rhombohedral AuNa<sub>4</sub>KSb<sub>2</sub> (R-3m)
functional: HSE03
calculated smallest direct gap: 1.336 eV

tetragonal Zr<sub>2</sub>HfGeO<sub>8</sub> (P-4m2)
functional: MACE-MPA-0 (machine-learned potential)
volume: 11.4 Å³ per atom

orthorhombic Cr<sub>2</sub>PBr<sub>2</sub>I (Pmm2), AFM stacking of FM (110) layers
functional: rev-vdW-DF2
volume: 23.8 Å³ per atom

trigonal Bi<sub>2</sub>Se (P-3m1)
functional: PET-MAD-S 1.6 (machine-learned potential)
volume: 31.7 Å³ per atom